| formula | space group | system | theory | remark | result |
|---|---|---|---|---|---|
| non-crystalline In-Zn oxide of metal composition In:Zn = 1:2 | - | O atom (neighbours Zn at 1.94 Å (which has 5 O), In at 2.10 Å (6 O), In at 2.14 Å (6 O), In at 2.28 Å (5 O)), defect-free, quenched sample 5, 1 eV broadening, energy scale calibrated to ZnO's measured peak | LAK with a full core hole on r²SCAN geometries | such values missed their lab check; a learned potential made the glass | onset of the O K-edge absorption (where the cross-section reaches 0.25 Mb) 531.83 eV; centroid of the O K-edge absorption (over 528 to 548 eV) 538.52 eV; peak energy of the O K-edge absorption (1st of 3 peaks) 533.7 eV; peak energy of the O K-edge absorption (2nd of 3 peaks) 536.5 eV; peak energy of the O K-edge absorption (3rd of 3 peaks) 540.4 eV |
| the first intermediate in the aqueous cleavage of the Ge-Se bond of GeH2(OH)-SeGeH3 (a cluster model of GeSe) by acid hydrolysis with H3O⁺ | - | 3 further explicit waters, etchant at 1 mol/L, associative path; at this point: with the bond whole | ωB97M-V/SMD//B3LYP-D4 | - | Ge-Se Wiberg bond order (bond to the leaving group) 0.78; intrinsic atomic orbital charge on the central Ge 0.93 e; intrinsic atomic orbital charge on the leaving Se 0.12 e |
| 3-atom magnesium cluster adsorbed on the α-cristobalite SiO₂(101) surface bearing 2.4 trimethylsiloxy and 2.4 OH groups per nm² | - | lowest form found, unreacted with the surface | DFT-PBEsol | the same calculation in r2SCAN+rVV10 missed its lab check; may include a change of the surface itself; an atom lies within the surface | energy per atom relative to the bulk metal 1.35 eV; binding energy per atom against free atoms (positive if bound) 0.36 eV |
| bilayer of HfSSe (S-Hf-Se from the bottom) in AbC CbA stacking | - | sites lettered from the bottom, anions in capitals | optB86b-vdW | not checked against measurements; sensitive to the choice of valence shells | energy relative to AbC AcB stacking 61.06 meV per unit cell; interlayer spacing between the facing atomic planes 3.567 Å |
| AlN(101̄0) clean surface | - | neutral As atom on N's site, 1.23 nm² cell | RPBE//r²SCAN+rVV10 | r2SCAN+rVV10 missed its lab check; includes a rearrangement of the surface | segregation energy from the sixth atomic layer to the third atomic layer (negative if favourable) -0.65 eV |
| adlayer of EtCp on Al/Ru-terminated RuAl(110) | - | 1.77 nm² cell | RPBE//rev-vdW-DF2 | not checked against measurements | mean formation energy per adsorbate (0.6 per nm², against CH4(g) and H2(g)) 7.62 eV; mean formation energy per adsorbate (1.1 per nm², against CH4(g) and H2(g)) 7.60 eV; mean formation energy per adsorbate (1.7 per nm², against CH4(g) and H2(g)) 7.67 eV; mean formation energy per adsorbate (2.3 per nm², against CH4(g) and H2(g)) 7.90 eV; mean formation energy per adsorbate (2.8 per nm², against CH4(g) and H2(g)) 8.28 eV; mean formation energy per adsorbate (3.9 per nm², against CH4(g) and H2(g)) 8.77 eV |
| O₂ on CO/Ir(111) at a precoverage of 7.8 CO/nm² | - | 1.03 nm² cell | rev-vdW-DF2 | - | net Bader charge on the adsorbate -0.72 e; work function change on adsorption 0.10 eV; highest harmonic wavenumber of the adsorbate 701 cm-1 |
| zinc-blende InP | F4̄3m | beryllium-for-indium substitution next to hydrogen in an interstitial position, charge 0, atom: P with 1 H at 1.42 Å and 3 In at 2.57 Å, 1.4 Å from the defect | DFT-r2SCAN | - | Bader charge of P (ground state) -0.09 e; change in the Bader charge of P (from the perfect crystal) 0.73 e |
| a-In–Ga–Zn–O with cation ratio In:Ga:Zn = 1:1:4 | - | Zn atom (bonded to 4 O; 3.74 Å from the defect) at interstitial H (charge -1; as a hydroxyl; nearest metals Zn at 2.3 Å, Zn at 2.7 Å, Zn at 2.7 Å, Ga at 2.8 Å and In at 2.8 Å) | LAK on r²SCAN geometries | such values missed their lab check; a learned potential made the glass; metals trap two of the electrons, and in HSE06 such forms are almost never as stable as charge +1; includes a lasting rearrangement of the glass | quadrupole coupling C_Q of ⁶⁷Zn -13.3 MHz |
| layered hexagonal AlN co-doped with 25 cat% Be and 25 cat% Sn, held flat | - | stress-free, one quasi-random Al24Be12Sn12N48 cell | DFT-PBEsol | the same calculation in HSE06 missed its lab check | theoretical band gap (counting any defect levels) 0.39 eV |
| HCO/Rh(111) with 1.9 EtCp nm⁻² preadsorbed | - | 1.57 nm² cell | rev-vdW-DF2 | this method missed its lab check on clean surfaces | formation energy (against CH4(g), H2O(g) and H2(g)) 1.13 eV |
| a-In–Ga–Zn–O with cation ratio In:Ga:Zn = 4:1:1 | - | O vacancy (charge +2) | DFT-r2SCAN | not checked against measurements; a learned potential made the glass; without the cell's charged background, about 0.2 eV higher per unit of positive charge; with the core hole its sign may differ; some sites include a lasting rearrangement of the glass | initial-state O 1s binding-energy shift (averaged over the O within 4 Å of the defect, relative to the same atoms without it, mean over 31 sites) 0.21 eV; initial-state O 1s binding-energy shift (averaged over the O within 4 Å of the defect, relative to the same atoms without it, lowest of 31 sites) -0.04 eV; initial-state O 1s binding-energy shift (averaged over the O within 4 Å of the defect, relative to the same atoms without it, highest of 31 sites) 0.52 eV |
| zircon-type ZrSiO₄ | - | oxygen vacancy next to the oxygen vacancy, charge -3, spin 1/2, about C1 symmetry, nucleus: Zr with 6 O at 2.20 to 2.68 Å and 1 Zr at 3.09 Å, with the most spin | DFT-HSE06 | - | net spin on the atom (in its Voronoi cell) 0.565 electrons; net s spin on the atom (in its PAW sphere) 0.040 electrons; net d spin on the atom (in its PAW sphere) 0.376 electrons; net f spin on the atom (in its PAW sphere) 0.001 electrons |
| Si dangling bond (backed by one Ge, one O and one Si) with B in place of the Si near the interface of HfO2/SiO2 on Si0.5Ge0.5(001) strained to Si | - | 0.6 Å into the Si0.5Ge0.5 from interface 1, the upper (001) face of Si0.5Ge0.5 against SiO2 | DFT-r2SCAN | one site in one model; shallow levels aren't counted | stable charge across the gap of Si0.5Ge0.5 0.00 e |
| wurtzite ZnO with In on 8.33% of the cation sites and compensating vacancies on 4.17% of the cation sites | - | stress-free, one quasi-random Zn42In4O48 cell | DFT-PBEsol | not checked against measurements | lattice constant a 3.269 Å; lattice constant c 5.199 Å |
| amorphous In-Ga-Zn oxide (In:Ga:Zn = 1:1:2) | - | hydroxyl's O at interstitial H (charge +1) | DFT-r2SCAN | such values missed their lab check; a learned potential made the glass; some sites include a lasting rearrangement of the glass | size of the quadrupole coupling C_Q of ¹⁷O (mean over 34 sites) 5.50 MHz; size of the quadrupole coupling C_Q of ¹⁷O (lowest of 34 sites) 2.66 MHz; size of the quadrupole coupling C_Q of ¹⁷O (highest of 34 sites) 7.65 MHz; scatter (1σ) of the size of the quadrupole coupling C_Q of ¹⁷O (over 34 sites) 1.18 MHz; size of the quadrupole coupling C_Q of ¹⁷O (mean over the 7 sites where it's bonded to 2 In and 1 Zn) 5.37 MHz |